First-principles data

Formula  Symmetry  Theory  Result
CaCl6HgPb  P-31c  r²SCAN+rVV10  occupied Cl 3p band center relative to the valence band maximum -1.83 eV
Cr2Rb2S6U  C2/m  r²SCAN+rVV10  occupied U 5f band center relative to the valence band maximum -0.83 eV; number of electrons in occupied 3p states per S atom 4.7; occupied S 3p band center relative to the valence band maximum -3.25 eV